- LaCl3 surface with (10-10) orientation, reaction La(PEt3)* + PEt3(g) → La(PEt3)2* at a top La atom (originally bonded to 8 Cl), A = 1.96 nm² per surface cell: r²SCAN+rVV10 (remark: not checked against measurements; a state may be metastable) reaction energy of the ligand's uptake -0.35 eV
- C_O defect near the interface between amorphous HfO2 and the amorphous In2O3 beneath it, 2.3 Å deep in a-In2O3, measured from interface 1: HISS (remark: one site in one model; one charge is only metastable; the glass itself may hold the carrier; includes a wider rearrangement of the stack; a lower state of another sort isn't counted; an unsure charge correction; the same calculation in HSE06 missed its lab check) transition level above valence band of amorphous In2O3 (+6/+4) 3.31 eV
- ZrO2(-111) (monoclinic, hydroxylated, bridging OH at 4.5 nm⁻²), Al atom (bonded to 2 C and Cl, and to 2 O of the surface) of intact adsorbed AlMe2Cl, θ = 0.75 nm⁻²: HSE06 ΔSCF on r²SCAN+rVV10 geometries (remark: its lab check passed, but had no case like this; partly dissociated, with a bond stretched by over 18%; its calibration, in a metal, may not carry over; a bond of the surface opens) core-level Al 2p3/2 binding energy (from the vacuum level of the adsorbate-free surface, calibrated to one measured line) 77.70 eV
- dried amorphous SiO2, with strained, exposed Si and 1.4 free OH per nm², reaction O-H* + SiH3(NiPr2) → O-SiH3* + HNiPr2 (first ligand exchange), 1.45 nm² cell: HSE06-D3(BJ)//r²SCAN+rVV10 with a ωB97M-V cluster correction (remark: r2SCAN+rVV10 missed its lab check on barriers; a more strongly bound state lies off this path; may bind too strongly, as part of the slab is held; one patch of a glass that a learned potential made; the gas binds more strongly elsewhere, from where a barrier would be higher) activation barrier (from the adsorbed state) 0.27 eV
- HCOOH* → CHOH* + O* on Cp-precovered Ru(10-15) (1.8 Cp/nm²), lateral cell area: 1.69 nm²: r²SCAN+rVV10//rev-vdW-DF2 (remark: the same calculation in rev-vdW-DF2 missed its lab check on clean surfaces' barriers; any barrier to entering the layer is left out) energy of the transition state relative to the gas-phase reactant -0.60 eV
- clean monoclinic HfO2 (-111) surface, reaction H2 → H* + H* (dissociative adsorption), lateral cell size 1.31 nm²: r²SCAN+rVV10 (remark: not checked against measurements) adsorption energy before reaction (negative if bound) -0.22 eV, reaction energy (from the separated reactants to the product) 0.17 eV, reaction energy (from the separated reactants to the product, at the best site found) 0.10 eV
- single Cu adatom on a coherently strained Ag bilayer on a substrate of Pt(111): r²SCAN+rVV10 (remark: not checked against measurements; the slab's magnetism may be an artefact; the added element's arrangement is assumed) hopping diffusion barrier in the easiest direction 0.056 eV
- tin-doped InAs (F-43m) with a dopant concentration of 5.6×10²⁰ atoms/cm³ (3.12% of the arsenic replaced), periodic dopant array, charge state q = 0, cell fixed to the undoped r2SCAN+rVV10 lattice, no SOC: TASK on r²SCAN geometries (remark: not checked against measurements) number of free holes per dopant 1
- InGaZnO4 (space group R3m) with 4% Ti substitution on the In sublattice (4.9×10²⁰ cm⁻³), gallium and zinc occupying different crystal layers, neutral dopant superlattice, r2SCAN cell parameters of the undoped host, SOC excluded: r2SCAN (remark: the same calculation in HSE06 missed its lab check) computed change in the band gap (undoped host with as many electrons in jellium) -0.001 eV, rise of the absorption edge (undoped host with as many electrons in jellium) 0.795 eV, optical effective mass (undoped host with as many electrons in jellium) 0.354 m_e, unscreened plasma energy (undoped host with as many electrons in jellium) 1.38 eV
- TaN [P-62m], ε phase, uniaxial tension along [2-1-10], other stresses relaxed: RPBE true tensile stress (at 15% tensile strain) 46.5 GPa, true tensile stress (at 17.5% tensile strain) 50.2 GPa, true tensile stress (at 20% tensile strain) 51.2 GPa, true tensile stress (at 20.6% tensile strain) 51.2 GPa, true tensile stress (at 21.2% tensile strain) 44.4 GPa
- non-crystalline In–Ga–Zn oxide with [In]:[Ga]:[Zn] = 4:1:1, O atom (bonded to 1 In, 1 Ga and 1 Zn; to 3 In and 1 Ga without the defect; 2.33 Å from the defect) at an O vacancy with one H 4.1 Å away (charge -1; as H on metal; the missing O was bonded to 3 In and 1 Ga; the metals nearest to the vacant site are In at 1.6 Å, In at 1.7 Å, In at 2.5 Å, In at 3.3 Å and In at 3.4 Å): r2SCAN (remark: not checked against measurements; a learned potential made the glass; it may ionize in a larger cell; metals trap two of the electrons, and in HSE06 such forms are almost never as stable as charge +1; without the cell's charged background, about 0.2 eV higher per unit of positive charge; with the core hole its sign may differ) initial-state O 1s binding-energy shift (relative to its element's mean in the defect-free film) -0.89 eV, initial-state O 1s binding-energy shift (relative to the same atom without the defect) -0.86 eV
- hydroxylated β-Ga2O3(010) (5.8 terminal OH/nm², 5.8 bridging OH/nm²), band of the Ga-O stretch of OH bonded to Ga (mixed with the antisymmetric Ga-O stretch of OH bonded to two Ga; the 3rd highest in wavenumber of 3 such; 2 modes per cell), A_cell = 1.4 nm²: rev-vdW-DF2 (remark: not checked against measurements) infrared intensity (per cell, field normal to the surface) 5.4 km/mol
- a-In-Zn-O (cation ratio In:Zn = 5:1), Zn atom (neighbours O at 1.90, 1.97, 2.00 and 2.11 Å; nearest metal In at 3.00 Å), pristine, quenched model 6: HSE06 ΔSCF on r²SCAN geometries (remark: not checked against measurements; a learned potential made the glass) core-level Zn 2p binding-energy shift (relative to its element's mean in the defect-free film) -0.12 eV
- thermal ALD of Al3Ti on Al-terminated Al3Ti(110) from Ti(N(CH3)2)2Cl2, then Al(CH3CH(CH2)CH3)3, doses: 10 Pa for 2 s then 100 Pa for 10 s, with 5 s purges: a mean-field microkinetic model on optB88-vdW//rev-vdW-DF2 (worse than guessing on published processes) (remark: this model missed its lab check; growth from the precursor alone may be false; the model has no sink for the precursor's carbon, so any that stays limits growth; saturation is unsure, as dense layers rebuild the surface; the cycles deposit an excess of the co-reactant's metal, with solid AlN favoured; the co-reactant alone keeps depositing its own metal; the precursor alone deposits more if its residues can form a compound; not yet steady) net Al growth per cycle (400 °C) 19000 atoms/nm², net Ti growth per cycle (400 °C) 0.079 atoms/nm²
- zinc-blende SiGe [F-43m], Pt on Si's site, an ordered alloy, charge +1, spin 1/2, about C3v symmetry, nucleus: Ge with 4 Si at 2.40 to 2.41 Å, 6.12 Å from the atom with the most spin, mean of 3 alike: HSE06 (remark: sensitive to the k-mesh) net spin on the atom (in its Voronoi cell) 0.015 electrons, net s spin on the atom (in its PAW sphere) 0.001 electrons, net p spin on the atom (in its PAW sphere) 0.008 electrons, net d spin on the atom (in its PAW sphere) 0.001 electrons
- B3 AlP, aluminum-site palladium: DD-RSH-CAM zero phonon line (electron capture at charge 0) 1.31 eV, relaxation energy (electron capture at charge 0) 0.26 eV, mean phonon energy (electron capture at charge 0) 39 meV, lower bound on the Huang Rhys factor (electron capture at charge 0) 6.8, classical barrier to nonradiative capture (electron capture at charge 0) 1.04 eV, emission peak if radiative (electron capture at charge 0) 1.05 eV